First-principles data

Crystal, Space group, Case, Method, Remark, Result
ordered Hf0.5Zr0.5O2, Pc, "Mn_Hf, total magnetization (μB): 3 for q = 0, 4 for q = -1", HSE06 hybrid DFT, such values missed their lab check, "energy released on relaxing charge state 0 from the equilibrium geometry of charge state -1 to its own 1.30 eV; mean number of phonons emitted (Huang–Rhys factor) on relaxing in charge state 0 from the charge -1 geometry 29; effective phonon energy at charge 0, 0/-1 configuration coordinate 39 meV; energy released on relaxing charge state -1 from the equilibrium geometry of charge state 0 to its own 1.58 eV; mean number of phonons emitted (Huang–Rhys factor) on relaxing in charge state -1 from the charge 0 geometry 42; effective phonon energy at charge -1, 0/-1 configuration coordinate 33 meV"
Ga vacancy near the interface of Al2O3 on GaN(0001), -, "6.1 Å into the GaN from interface 1, the Ga face, (0001), of GaN against Al2O3, at a site bonded to 4 N, Fermi level at the VBM of GaN, against α-Ga", HISS, one site in one model; the defect moves or rebonds away from this site; a hybrid's energy for a metal is a doubtful reference; not checked against measurements, formation energy of the +4 charge state 4.56 eV; formation energy of the +3 charge state 4.87 eV; formation energy of the +2 charge state 6.37 eV
SiCl2(CH3)2* fragmentation step giving SiCl2CH3* + CH3* on an Ru(0001) slab, -, -, RPBE//rev-vdW-DF2, not checked against measurements, reaction energy at infinite separation of the adsorbed species -0.89 eV
surface reaction SiH2Cl(ads) → SiH2(ads) + Cl(ads) on C49-TiSi2(021) with Si termination (lattice parameters a < c < b), -, -, rev-vdW-DF2, this method missed its lab check, activation energy from the adsorbed reactant 0.57 eV
perovskite (BaZrO3)_8 containing 1 substitutional Ca at Ba positions, -, "stress-free, space group Pm, pseudocubic axes a ≤ b ≤ c", DFT (PBEsol), "not checked against measurements; the cell is polar, so this may be a frozen ferroelectric's response; includes local shifts around the defects", P_ion (formal charges) 9.8 μC cm⁻²
gas-phase reaction MoCpMe(CO)3 + NH3 → MoCp(NH2)(CO)3 + CH4, -, -, transition-state theory on CCSD(T)//PBE0-D3(BJ), not checked against measurements; the barrier from the reactants' complex may be much higher, "log10(k′/s⁻¹), with k′ the pseudo-first-order rate constant at 100 Pa co-reactant and 200 °C -23.1; log10(k′/s⁻¹), with k′ the pseudo-first-order rate constant at 100 Pa co-reactant and 300 °C -18.6; log10(k′/s⁻¹), with k′ the pseudo-first-order rate constant at 100 Pa co-reactant and 400 °C -15.3"
GaP (gallium phosphide), -, "As_Ga, neutral charge state, defect density 1×10²⁰ cm⁻³", r2SCAN + T-matrix and Boltzmann transport, this method missed its lab check, "κL (300 K, boundary MFP 20 nm) 5.77 W/(m·K); κL (300 K, boundary MFP 100 nm) 10.9 W/(m·K); κL (300 K, boundary MFP 1000 nm) 16.5 W/(m·K)"
amorphous indium gallium zinc oxide (In:Ga:Zn = 1:3:2 in atomic ratio) with interstitial fluorine, -, "fluoride site at q = -1, bond lengths F–Zn 1.96 Å and F–Ga 1.98 Å, EF at the CBM, referenced to ½F2", DD-PBE0, a learned potential made the glass; not checked against measurements; one site in one model, energy required to form the defect in charge state -1 -3.98 eV
organosilicate glass (SiCOH) with one methyl group to three Si (modelled as Si30C10O55H30), -, "reaction Si-CH3 + NH3 → Si-NH2 + CH4 of one molecule with one Si-CH3 bond, at one 1.83 Å bond picked for a low product, with the attacked Si bonded to 3 O and 1 C, and the leaving C to 3 H and 1 Si at angles of 109°, 112° and 113° to the bond", r2SCAN+rVV10, "barely checked against measurements; the glass is a bond-switching model; probably about 0.2 eV too low, to judge by coupled cluster on molecules", reaction barrier measured from the free molecule and the empty glass 1.99 eV; barrier height from the molecule's lowest-energy configuration adjacent to the bond 2.03 eV
gas-phase reaction SiMe3(NHMe) → SiMe3 + NHMe, -, -, a collision-limit estimate on ωB97M-V//PBE0-D3(BJ), not checked against measurements, common logarithm of an upper bound on the high-pressure-limit rate constant in s⁻¹ at 200 °C -28.7; common logarithm of an upper bound on the high-pressure-limit rate constant in s⁻¹ at 300 °C -20.4; common logarithm of an upper bound on the high-pressure-limit rate constant in s⁻¹ at 400 °C -14.6
the gas-phase dissociative electron attachment e⁻ + SbCl2(NHMe) → SbCl2 + NHMe⁻, -, -, PBE0-D3(BJ)//ωB97X-D3(BJ), not checked against measurements, thermochemical threshold at 0 K 2.26 eV
H2S adsorbed on a free monolayer of MoS2, -, "coverage 0.72 per nm², intact", HSE06-D3//r2SCAN+rVV10, not checked against measurements, "adsorption energy, negative when adsorption is favourable -0.25 eV"
"AlCl3 adsorbed on Si(100)-(2×1), with one H on each dimer atom", -, "coverage 0.85 per nm², intact", r2SCAN+rVV10, -, "E_def,surf 0.11 eV; adsorbate distortion energy 0.19 eV; interaction energy of the deformed adsorbate and surface -1.04 eV; nonlocal dispersion contribution to the adsorption energy -0.31 eV; change in zero-point energy upon adsorption 0.02 eV; highest normal-mode wavenumber of the adsorbate in the harmonic approximation 588 cm^-1"
a-InGaZnO (In:Ga:Zn = 4:1:1) with one O atom replaced by F, -, "EF = EC, relative to ½F2 and ½O2, O site with In neighbors at 2.13, 2.18, 2.26 and 2.32 Å in the pristine host", HSE06 hybrid DFT, a learned potential made the glass; not checked against measurements; one site in one model; may include the glass's own relaxation, energy required to form the defect in charge state +1 -1.11 eV
gaseous TeOF2, -, name: difluorooxotellurium, ωB97M-V without VV10//ωB97X-D3(BJ), not checked against measurements, static isotropic electronic polarizability α_iso 5.78 Å^3
amorphous Si3N4 with 4.3 NH2 and 4.3 NH per nm², -, "reaction N-[C3H7Cl2Si]* + HfCp(NMe2)3 → N-Hf(C5H5)(NMe2)2* + [C3H7Cl2Si]NMe2 (HfCp(NMe2)3 = (cyclopentadienyl)tris(dimethylamido)hafnium) at a full inhibitor layer of trichloro(propyl)silane (bound by Si(nPr)Cl3 + H* → SiC3H7Cl2* + HCl; 2.6 per nm²), 1.16 nm² cell, gas at 10 Pa", transition-state theory on ωB97M-V//r2SCAN+rVV10, "not checked against measurements; from a constrained structure, not a true saddle; its edge-sharing tetrahedra may be unusually reactive; one patch of a glass that a learned potential made; the slab has a lower form; with estimated vibrations", log10(k/s⁻¹) from the adsorbed state at 250 °C -56.5
pristine Mo(110), -, "ordered monolayer of the thiol C11H24OS (R-SH → RS* + ½ H2, R = 11-hydroxyundecyl), 4.77 molecules per square nanometre, with 1 in the computational cell", BEEF-vdW on rev-vdW-DF2 geometries, not checked against measurements, reaction energy per molecule relative to the uncoated surface and gas-phase molecules (negative = favorable) -2.88 eV; work function of the unfunctionalized surface 4.79 eV
reaction Ni(tmeda)* → Ni* + tmeda* on Ni-terminated δ-Ni2Si(100) (axes b < a < c), -, tmeda: tetramethylethylenediamine, RPBE//rev-vdW-DF2, -, activation energy from the adsorbed reactant 0.60 eV
amorphous Ta2O5 surface with an OH density of 4.7 nm⁻², -, "reaction O-H* + MoCl5 → O-MoCl4* + HCl at a full inhibitor layer of butanethiol (bound by BuSH + OH* → C4H9S* + H2O; 3.1 per nm²), 1.27 nm² supercell", rev-vdW-DF2//r2SCAN+rVV10, "not checked against measurements; from a constrained structure, not a true saddle; one patch of a glass that a learned potential made; the reference layer relaxed to a lower form; the slab has a lower form", activation energy Ea referenced to the adsorbed state 1.32 eV
the gas-phase dissociative ionization e⁻ + LaI2(OH) → LaI2⁺ + OH + 2 e⁻, -, -, B2GP-PLYP-D3(BJ)//ωB97X-D3(BJ), not checked against measurements, thermochemical threshold at 0 K 11.23 eV
"surface-fluorinated α-Al2O3(0001), 15.3 F nm⁻²", -, "ligand transfer F* + GeCl4 → Cl* + GeFCl3, which hands Cl to a top Al atom (originally bonded to 3 O and 3 F), 1.37 nm² surface cell", rev-vdW-DF2//r2SCAN+rVV10, not checked against measurements; a surface atom is also pulled from its site; the product has a lower form, "overall reaction energy, separated reactants to separated products 2.62 eV; E_des(product) 0.58 eV"
P21/c ZrO2 with 3.12% of the cations replaced by Ge and 3.12% by Ti, -, "σ = 0, single SQS configuration, Zr30GeTiO64", r2SCAN+rVV10, not checked against measurements, orientationally averaged ε∞ 4.91
Al2Sc, Fd-3m, Al_i, DFT (PBEsol), not checked against measurements, effective E_f of the defect in stoichiometric material at 300 °C 3.63 eV
isolated neutral V–Os diatomic system, -, "energies in the center-of-mass system, classical scattering by the repulsive branch of the lowest state identified", scalar-relativistic r2SCAN, not checked against measurements, σm at 100 eV 3.86 Å²; σm at 300 eV 2.59 Å²; σm at 1000 eV 1.52 Å²; σm at 3000 eV 0.830 Å²